Simulation summary

BaSr2Pd9 (R-3m) by r²SCAN → rigidity modulus 34.2 GPa, Young's modulus of elasticity 92.1 GPa, Poisson's ratio 0.35, calculated density 8.93 g/cc, bulk modulus of elasticity 101 GPa, A^U 0.28